Calculated properties

crystal & symmetry & functional & result \\
\hline
cubic Co4 Hf1 Rh1 & F-43m & r²SCAN & NN Co–Co separation 2.38 angstrom; minimum Hf–Co interatomic distance 2.79 angstrom; minimum Co–Rh interatomic distance 2.80 angstrom \\
Y4Cu3Ga & R-3m & r²SCAN & minimum Y–Cu interatomic distance 2.97 angstrom; minimum Y–Ga interatomic distance 3.04 angstrom \\
monoclinic Li5 Np1 Se5 & C2/m & r²SCAN & minimum Li–Se interatomic distance 2.53 angstrom; minimum Np–Se interatomic distance 2.70 angstrom \\
orthorhombic O4 Sn1 Te1 & Pnc2 & r²SCAN & minimum Te–O interatomic distance 1.95 angstrom; minimum Sn–O interatomic distance 2.02 angstrom \\
cubic Ba4 Cu3 O9 Y1 & Pm-3n & r²SCAN & minimum Cu–O interatomic distance 1.82 angstrom; minimum Y–O interatomic distance 2.21 angstrom; minimum Ba–O interatomic distance 2.85 angstrom \\
tetragonal Ni1 Ti1 Zr2 & P4mm & r²SCAN & minimum Ti–Ni interatomic distance 2.55 angstrom; minimum Zr–Ni interatomic distance 2.86 angstrom; minimum Zr–Ti interatomic distance 3.00 angstrom \\
orthorhombic lithium digermanate (Li2Ge2O5) & Ccc2 & r²SCAN & minimum Ge–O interatomic distance 1.70 angstrom; minimum Li–O interatomic distance 1.93 angstrom \\
triclinic C12H13N5O2 & P-1 & r2SCAN+rVV10 & minimum H–N interatomic distance 1.00 angstrom; minimum C–H interatomic distance 1.08 angstrom; minimum O–N interatomic distance 1.28 angstrom; minimum C–N interatomic distance 1.30 angstrom; minimum C–O interatomic distance 1.32 angstrom; NN C–C separation 1.38 angstrom \\
tetragonal Fe1 Rh5 Ti4 & P4/mmm & r²SCAN & minimum Ti–Rh interatomic distance 2.59 angstrom; minimum Fe–Rh interatomic distance 2.64 angstrom \\
hexagonal Be1 Mo1 N2 & P6_3mc & r²SCAN & minimum Be–N interatomic distance 1.61 angstrom; minimum Mo–N interatomic distance 2.05 angstrom \\
tetragonal Mg1 Pd2 Zn2 & P4/mbm & r²SCAN & minimum Pd–Zn interatomic distance 2.53 angstrom; minimum Mg–Zn interatomic distance 2.86 angstrom \\
BaSrAu2In2 & P-3m1 & r²SCAN & minimum Au–In interatomic distance 2.82 angstrom; minimum Sr–Au interatomic distance 3.39 angstrom; minimum Ba–In interatomic distance 3.65 angstrom \\
monoclinic La4 Mg3 Ni2 & P2/m & r²SCAN & NN Ni–Ni separation 2.55 angstrom; minimum La–Ni interatomic distance 2.78 angstrom; minimum Mg–Ni interatomic distance 3.09 angstrom; NN Mg–Mg separation 3.15 angstrom \\
trigonal Ca1 H8 Mg2 Os1 & P-3m1 & r²SCAN & minimum Os–H interatomic distance 1.69 angstrom; minimum Mg–H interatomic distance 1.89 angstrom; minimum Ca–H interatomic distance 2.51 angstrom \\
monoclinic PbCm2Si2S8 & Cc & r²SCAN & minimum Si–S interatomic distance 2.11 angstrom; shortest Cm–S bond length 2.76 angstrom; minimum Pb–S interatomic distance 2.84 angstrom \\
tetragonal Fe1 Ir2 Rh1 & I-4m2 & r²SCAN & minimum Fe–Ir interatomic distance 2.68 angstrom; minimum Fe–Rh interatomic distance 2.68 angstrom; minimum Rh–Ir interatomic distance 2.68 angstrom \\
monoclinic Au4 Sr1 Zn1 & C2/m & r²SCAN & minimum Au–Zn interatomic distance 2.53 angstrom; minimum Sr–Au interatomic distance 3.16 angstrom \\
rhombohedral P2 Sc1 Ta1 & R3m & r²SCAN & minimum Ta–P interatomic distance 2.51 angstrom; minimum Sc–P interatomic distance 2.57 angstrom \\
monoclinic Ac2 Fe2 Ge2 N1 & C2/m & r²SCAN & minimum Fe–N interatomic distance 1.87 angstrom; minimum Fe–Ge interatomic distance 2.46 angstrom; minimum Ac–N interatomic distance 2.80 angstrom \\
monoclinic B1 Ni1 Rh1 & C2/m & r²SCAN & minimum Ni–B interatomic distance 2.00 angstrom; minimum Rh–B interatomic distance 2.22 angstrom \\
orthorhombic Fr2 Mg1 Te2 & Ibam & r2SCAN+rVV10 & minimum Mg–Te interatomic distance 2.82 angstrom; minimum Fr–Te interatomic distance 3.92 angstrom \\
monoclinic Fe1 Se5 Th2 & C2/c & r²SCAN & minimum Fe–Se interatomic distance 2.63 angstrom; minimum Th–Se interatomic distance 2.89 angstrom \\
monoclinic Cs2 F7 Np2 O4 P1 & P2_1/c & r2SCAN+U & minimum P–O interatomic distance 1.54 angstrom; minimum Np–F interatomic distance 2.16 angstrom; minimum Cs–F interatomic distance 2.84 angstrom \\
monoclinic Pd2 Sc3 Y4 & C2/m & r²SCAN & minimum Sc–Pd interatomic distance 2.74 angstrom; minimum Y–Pd interatomic distance 2.88 angstrom; minimum Y–Sc interatomic distance 3.45 angstrom \\
Mg2ScTaN4 & P2/m & r²SCAN & minimum Ta–N interatomic distance 2.09 angstrom; minimum Sc–N interatomic distance 2.19 angstrom; minimum Mg–N interatomic distance 2.20 angstrom \\
tetragonal Al1 Au1 Ga1 & P4/nmm & r²SCAN & minimum Au–Al interatomic distance 2.58 angstrom; minimum Au–Ga interatomic distance 2.66 angstrom \\
tetragonal Mg2 Pd9 Rh1 & P4/mmm & r²SCAN & NN Pd–Pd separation 2.75 angstrom; minimum Rh–Pd interatomic distance 2.75 angstrom; minimum Mg–Pd interatomic distance 2.76 angstrom \\
monoclinic K3 Se3 Sn1 & P2_1/c & r2SCAN+rVV10 & minimum Sn–Se interatomic distance 2.53 angstrom; minimum K–Se interatomic distance 3.24 angstrom \\
orthorhombic Cr2 O8 Tc1 U1 & Cmmm & r2SCAN+U & minimum Tc–O interatomic distance 1.93 angstrom; minimum Cr–O interatomic distance 1.96 angstrom; minimum U–O interatomic distance 2.04 angstrom \\
monoclinic Ca4 In5 Sn2 & P2/m & r²SCAN & NN Sn–Sn separation 2.92 angstrom; NN In–In separation 3.05 angstrom; minimum In–Sn interatomic distance 3.09 angstrom; minimum Ca–Sn interatomic distance 3.24 angstrom; minimum Ca–In interatomic distance 3.32 angstrom \\
triclinic C12H18Co3N4O18 & P-1 & r2SCAN+U+rVV10 & minimum H–O interatomic distance 0.97 angstrom; minimum H–C interatomic distance 1.08 angstrom; minimum C–O interatomic distance 1.24 angstrom; minimum N–C interatomic distance 1.33 angstrom; minimum Co–O interatomic distance 2.06 angstrom \\
LiTaRuSi & F-43m & r²SCAN & minimum Li–Ta interatomic distance 2.60 angstrom; minimum Ru–Si interatomic distance 2.60 angstrom; minimum Ta–Ru interatomic distance 2.60 angstrom \\